## gaseous WMe3, name: trimethyltungsten
binary-encounter-Bethe (BEB) theory on Hartree-Fock orbitals with an ωB97M-V threshold results
remark: not checked against measurements
total electron impact ionisation cross-section at 8 eV: 0.193 Å²
total electron impact ionisation cross-section at 10 eV: 0.729 Å²
total electron impact ionisation cross-section at 12 eV: 1.51 Å²
total electron impact ionisation cross-section at 15 eV: 3.22 Å²

## gadolinium- and silicon-doped Pca2_1 HfO2 with the two dopants on 12.5% and 6.25% of the cation sites respectively and 3.12% of the O sites vacant for charge compensation, zero stress, one Hf26Gd4Si2O62 SQS supercell, best unconstrained minimum-energy path found for switching 32 f.u.
HSE06 on r²SCAN+rVV10 geometries results
remark: the polar phase is strongly distorted; 4f levels left out
calculated band gap (at the transition state): 5.55 eV